clean monoclinic HfO₂(001) surface, surface Hf atom (bonded to 6 O, and to O of the adsorbate; 1.2 Å below the adsorbate-free surface's top heavy atom) beside intact adsorbed RuO4, adsorbate coverage of 0.95 per nm²; PBEsol ΔSCF on r2SCAN+rVV10 geometries (remark: its lab check passed, but had no case like this; the surface is metastable, as it has a lower form; its calibration, in a metal, may not carry over; a bond of the surface opens; less sure for a transition metal in a compound); binding energy Eb of the hafnium 4f7/2 level with respect to the vacuum level of the surface without adsorbates (calibrated to one measured line) 21.63 eV